Compound	Symmetry	Theory	Reflectivity (450 nm) [%]	Reflectivity (550 nm) [%]	Reflectivity (633 nm) [%]	Reflectivity (650 nm) [%]
VNiP₂	Pnma	DFT (r2SCAN)	46	48	48	48
Ag₅Au₄Sn	C2/m	DFT (r2SCAN)	61	74	79	80
Fe4Ni3	P6/mmm	DFT (r2SCAN)	64	58	61	62
Rh₂AuBe₃	P4/mmm	DFT (r2SCAN)	52	56	54	54
IrInSb	F4̄3m	DFT (r2SCAN)	42	46	49	50
NbPt3	Pmmn	DFT (r2SCAN)	59	57	55	55
BaNiS2	P4/nmm	DFT (r2SCAN)	20	16	20	22
MoZn6	Fm-3m	DFT (r2SCAN)	43	43	43	43